Calculated properties

## an isolated pair of neutral Ca and Co atoms, lowest electronic state found, spin-unrestricted
scalar-relativistic r2SCAN results
net number of unpaired spins at a separation of 0.5 Å: 1
net number of unpaired spins at a separation of 0.6 Å: 1
net number of unpaired spins at a separation of 0.7 Å: 1
net number of unpaired spins at a separation of 0.8 Å: 1
net number of unpaired spins at a separation of 0.9 Å: 1
net number of unpaired spins at a separation of 1 Å: 1

## β-ZrF4(100) slab, reaction Zr(dmae)* + F* + Hdmae(g) → Zr(dmae)2* + HF(g) (dmae = 2-dimethylaminoethoxide) at a top Zr atom (originally bonded to 6 F), 1.54 nm² cell
ωB97M-V//r2SCAN+rVV10 results
remark: not checked against measurements; a state may be metastable
reaction energy of ligand uptake: 0.08 eV